HSE06 run on vacant O site near the interface of SiO2 on 4H-SiC (0001) and (000-1), 0.9 Å into the amorphous SiO2 from interface 1, the Si face, (0001), of 4H-SiC against SiO2, total charge 0, reaction: Si-Si + H2 → Si-H + H-Si (remark: one path at one site in one model; may include a change elsewhere in the stack; not checked against measurements) finished: energy of the initial state with respect to the neutral site plus free H2 = 0.89 eV, apparent activation energy relative to the separated neutral site and gas-phase H2 = 2.36 eV, formation energy of the final state from the neutral site and gas-phase H2 = -0.10 eV
r²SCAN+rVV10 run on F-exchanged Si(111):H (one H per top Si atom) with 2.6 H per nm² converted to F, removal of one surface atom as SiF2(g), 1.15 nm² supercell (remark: not checked against measurements; an upper bound) finished: removal energy at the easiest site found, with any ligands taken from the surface = 5.90 eV